Computed values

At the ωB97M(2)//PBE0-D3(BJ) level, the gas-phase reaction CH2CHCHCCCH2 → CH2CHCCCCH + H2 (remark: not checked against measurements) shows a molar reaction enthalpy at 298 K of 135.1 kJ mol⁻¹.
According to r2SCAN-D4//ωB97X-D3(BJ), the gas-phase formation of In(C2H5)(CH3)2 and Zn(C2H5)(CH3) from In(CH3)3 and Zn(C2H5)2 via ligand exchange (remark: not checked against measurements) has a ΔH of reaction at 298 K of -4.6 kJ mol⁻¹.
According to PBE0-D3(BJ), the gas-phase reaction GeH3(NMe2) → GeH2 + HNMe2 (remark: not checked against measurements) has an enthalpy change of the reaction at 298 K of 153.5 kJ mol⁻¹ and a reaction entropy at 298 K and 1 bar of 156 J/(mol K).
At the r2SCAN+rVV10//PBE0-D3(BJ) level, the gas-phase reaction CH3C(O)NCH2 → CH2NCO + CH3 shows a molar reaction enthalpy at 298 K of 245.4 kJ mol⁻¹.
At the PBE0-D3(BJ)//ωB97X-D3(BJ) level, the gas-phase protolysis CuCl + HN(CH3)2 → Cu(N(CH3)2) + HCl (remark: the same calculation in ωB97M-V missed its lab check on transition metals' reaction enthalpies) shows a ΔH of reaction at 298 K of 146.1 kJ mol⁻¹.
At the optB88-vdW//PBE0-D3(BJ) level, the gas-phase reaction CH3C(CH2)NC(CH3)NCCH2 → CH3C(CH2)NCCH2 + CH2CNH (remark: not checked against measurements) shows a molar reaction enthalpy at 298 K of 114.1 kJ mol⁻¹.
At the PW6B95-D3(BJ)//ωB97X-D3(BJ) level, the gas-phase oxidative addition Rh(acac)(cod) + HCl → RhH(acac)(cod)Cl (acac: acetylacetonate, cod: 1,5-cyclooctadiene) (remark: the same calculation in ωB97M-V missed its lab check on transition metals' reaction enthalpies; a species has a lower, rearranged form) shows a ΔH of reaction at 298 K of 8.5 kJ mol⁻¹.
According to PBE0-D3(BJ), the gas-phase reaction AlHBr2 → AlBr2 + H (remark: not checked against measurements) has a molar reaction enthalpy at 298 K of 323.6 kJ mol⁻¹ and a reaction entropy at 298 K and 1 bar of 116 J/(mol K).
At the CCSD(T)//PBE0-D3(BJ) level, the gas-phase reaction Al(C2H5)3 → Al(C2H5) + CH3CH2CH2CH3 (remark: not checked against measurements) shows a molar reaction enthalpy at 298 K of 113.9 kJ mol⁻¹.
At the PBE0-D3(BJ)//ωB97X-D3(BJ) level, the gas-phase reaction MoO2Br2 + SiF(OH)(OSiH3)2 → MoO2(OSiF(OSiH3)2)Br + HBr (second reactant: a molecular model of a silanol beside a fluoride; surface modeled: silica) (remark: not checked against measurements) shows a ΔH of reaction at 298 K of 10.5 kJ mol⁻¹.
At the PW6B95-D3(BJ)//ωB97X-D3(BJ) level, the gas-phase oxidative addition Mo(CH2CHCH2)Cp(CO) + SiH4 → MoH(CH2CHCH2)(SiH3)Cp(CO) (remark: the same calculation in ωB97M-V missed its lab check on transition metals' reaction enthalpies; the bond is only partly broken in the product) shows a ΔH of reaction at 298 K of -123.0 kJ mol⁻¹.
According to CCSD(T)//PBE0-D3(BJ), the gas-phase reaction Y(NEtMe)3 + NH3 → Y(NH2)(NEtMe)2 + HNEtMe (remark: not checked against measurements) has an enthalpy change of the reaction at 298 K of 0.7 kJ mol⁻¹.